With Stillinger-Weber (force field), we obtain for Cd2Zn2S3Se [P3m1] (+1.2% uniaxial strain along [1-100]) a V/N of 23.0 Å^3/atom.
Calculations on cubic perovskite BaRuO3 [Pm-3m] (+2.25% shear strain between [110] and [001]) with PBEsol yield a mean distance to the closest neighbouring atom of 2.151 Å, a minimum first-shell distance around Ru of 1.990 Å and a longest Ru bond length in the first coordination shell of 1.991 Å.
With PBE, we obtain for BaAg2GeS4 [I-42m, No. 121] (biaxially strained by +1% in the (001) plane) an effective mass of electrons of 0.20 mₑ.
With LDA, we obtain for Ag2InAlO4 [P-1, No. 2] (C2/m ordering) a V/N of 12.5 Å^3/atom.
With vdW-DF-cx, we obtain for Hf2ZrTi2N5 [Imm2] a V/N of 10.9 Å^3/atom.
With r2SCAN+D3(BJ), we obtain for NbOCl3 [P-421m, No. 113] (ε_[100] = +1.2%, uniaxial) (remark: doubtful) a direction-averaged hole mass m_h (harmonic mean) of 2.903 mₑ.
Calculations on In4Ga4SSe7 [P3m1, No. 156] with LDA yield a theoretical E_gap of 0.39 eV.
Calculations on AgS [C2/c, No. 15] (biaxially strained by -0.8% in the (001) plane) with PBEsol yield a lattice parameter along the a axis of 6.006 Å, a unit-cell parameter b of 4.195 Å, a length of lattice vector c of 6.253 Å, a D_calc of 6.155 g/cc, a mean distance to the closest neighbouring atom of 2.412 Å and a minimum first-shell distance around S of 2.412 Å.
Calculations on CoCu3SnP10 [R3m, No. 160] with PBE yield an enthalpy of formation of -0.12 eV per atom.
With r2SCAN, we obtain for InGaC3N6 [R3c] a direction-averaged hole mass m_h (harmonic mean) of 2.004 mₑ.
With PBEsol, we obtain for Li2PdSb [F-43m, No. 216] a V/N of 15.6 Å^3/atom.
Calculations on InB3N4 [Pmm2] with PBE+D3(BJ) yield a min. optical phonon freq. at Γ (imag. as negative) of -245.9 cm⁻¹.